DFT results

compound & symmetry & case & method & remark & result \\
\hline
gallium nitride (GaN) & - & Al$_{\mathrm{Ga}}$–B$_{\mathrm{Ga}}$ pair, charge +1, Cs symmetry, local vibrational mode: the 4th highest of 10 found about its light atoms, mostly of atoms other than the defect's B and Al, in a phonon gap & r2SCAN & further local modes may be missing & mode kinetic energy fraction on N at 1.53 Å from the defect B atom (higher value of 2 such neighbors) 0.55; fraction of the mode's kinetic energy on an N atom 1.53 Å from the defect's B (smaller fraction of 2 such atoms) 0.22; fraction of the mode's kinetic energy on one N atom 1.54 Å from the defect B atom 0.08 \\
2H-WSe2 & P63/mmc & O on Se's site next to a vacancy of W, 2H polytype, at the measured lattice, charge -3, Cs symmetry, local vibrational mode: the 3rd highest of 4 & r2SCAN & may lie within the host's longitudinal optical band & proportion of the vibrational mode's kinetic energy localised on the oxygen of the defect 0.85; higher of the kinetic energy distribution (KED) fractions for the 2 tungsten atoms 1.95 Å from the defect's oxygen 0.03; lower of the kinetic energy distribution (KED) fractions for the 2 tungsten atoms 1.95 Å from the defect's oxygen 0.03; angle of the mode eigenvector to the crystallographic c axis at the defect's oxygen atom 54 degrees \\
wurtzite ZnO & P63mc & N on O's site next to Na on Zn's site, charge -1, C3v symmetry, local vibrational mode: the 2nd highest of 2, in a phonon gap & r2SCAN & - & kinetic energy fraction of the mode localized on the 2nd largest contributor of the 3 Zn neighbors at 1.92 Å from the defect N 0.03; kinetic energy fraction of the mode localised on the 3rd largest contributor of the 3 Zn neighbours at 1.92 Å from the defect N 0.03; angle of the mode eigenvector to the crystallographic c axis at the defect's nitrogen atom 0 degrees \\
2H-WS2 & P63/mmc & vacancy of S next to interstitial H, 2H polytype, at the measured lattice, charge -1, C3v symmetry, local vibrational mode: the highest of 2 & r2SCAN & the ground state's spin is unsure & proportion of the vibrational mode's kinetic energy localised on the hydrogen of the defect 0.99; angle of the mode eigenvector to the crystallographic c axis at the defect's hydrogen atom 1 degrees \\
4H-silicon carbide & - & B$_{\mathrm{Si}}$–O$_{\mathrm{i}}$ pair, 4H polytype, charge 0, C1 but nearly Cs symmetry, local vibrational mode: the highest of 3, shared by the defect's O and B & r2SCAN & - & proportion of the vibrational mode's kinetic energy localised on the boron of the defect 0.51; proportion of the vibrational mode's kinetic energy localised on the oxygen of the defect 0.43; kinetic energy fraction of the mode localized on a C neighbor at 1.45 Å from the defect O 0.04; angle of the mode eigenvector to the crystallographic c axis at the defect's boron atom 69 degrees \\
indium phosphide (InP) & - & N$_{\mathrm{P}}$–S$_{\mathrm{P}}$ pair, charge +1, Cs symmetry, local vibrational mode: the 3rd highest of 3 & r2SCAN & - & proportion of the vibrational mode's kinetic energy localised on the nitrogen of the defect 0.94; tilt of the defect N atom's oscillation direction away from ⟨111⟩ 1 degrees \\
C & Fd-3m & As on C's site next to interstitial C, charge -1, Cs symmetry, local vibrational mode: the 2nd highest of 5 found about its light atoms & r2SCAN & the defect has a further local mode, which wasn't calculated & proportion of the vibrational mode's kinetic energy localised on the carbon of the defect 0.60; mode KE fraction on C at 1.38 Å from the defect C (maximum over 2 such atoms) 0.21; mode KE fraction on a C neighbor at 1.38 Å from the defect C (lower value of 2 such neighbors) 0.14; fraction of the mode's kinetic energy on one C atom 1.33 Å from the defect C atom 0.04; tilt of the defect C atom's oscillation direction away from ⟨111⟩ 8 degrees \\
ferroelectric orthorhombic hafnium oxide & - & Si$_{\mathrm{Hf}}$–V$_{\mathrm{Hf}}$ pair, charge -4, C1 symmetry, local vibrational mode: the highest of 3, mainly a stretch of O-Si & r2SCAN & - & fraction of the mode's kinetic energy on one O atom 1.58 Å from the defect Si atom 0.59; proportion of the vibrational mode's kinetic energy localised on the silicon of the defect 0.38 \\
gallium arsenide (GaAs) & - & B$_{\mathrm{Ga}}$–H$_{\mathrm{i}}$ pair, charge +1, Cs symmetry, local vibrational mode: the 2nd highest of 6, shared by the defect's B and H & r2SCAN & the structure may be metastable in r2SCAN & proportion of the vibrational mode's kinetic energy localised on the hydrogen of the defect 0.67; proportion of the vibrational mode's kinetic energy localised on the boron of the defect 0.30; tilt of the defect H atom's oscillation direction away from ⟨111⟩ 17 degrees \\
rutile SnO2 & P42/mnm & F on O's site next to N on O's site, charge 0, C2v symmetry, local vibrational mode: the 3rd highest of 3, in a phonon gap & r2SCAN & - & proportion of the vibrational mode's kinetic energy localised on the fluorine of the defect 0.79; angle of the mode eigenvector to the crystallographic c axis at the defect's fluorine atom 90 degrees \\
α-alumina & No. 167 & C$_{\mathrm{Al}}$–V$_{\mathrm{Al}}$ pair, charge +3, C3 symmetry, local vibrational mode: the highest of 2, 2-fold degenerate & r2SCAN & the ground state's spin is unsure & proportion of the vibrational mode's kinetic energy localised on the carbon of the defect 0.74; KE(O)/KE(mode) for O at 1.29 Å from defect C (maximum over 3 such atoms) 0.08; mode kinetic energy fraction on O at 1.29 Å from the defect C atom (2nd highest value among 3 such neighbors) 0.08; fractional contribution to the mode's kinetic energy from the 3rd largest contributor of 3 oxygen atoms 1.29 Å from the defect's carbon 0.08 \\
β-gallium oxide & No. 12 & Si$_{\mathrm{Ga}}$–Ti$_{\mathrm{Ga}}$ pair, charge +1, at a 4-fold site of Ga and a 6-fold site of Ga, Cs symmetry, local vibrational mode: the 3rd highest of 4 & r2SCAN & - & proportion of the vibrational mode's kinetic energy localised on the silicon of the defect 0.32; mode kinetic energy fraction on O at 1.65 Å from the defect Si atom (higher value of 2 such neighbors) 0.23; fraction of the mode's kinetic energy on an O atom 1.65 Å from the defect's Si (smaller fraction of 2 such atoms) 0.22; fraction of the mode's kinetic energy on one O atom 1.66 Å from the defect Si atom 0.11 \\